DFT results

With r²SCAN, we obtain for Sr3Zn2Al4 (C2/m, No. 12) a states at the Fermi level of 0.36 per eV per atom.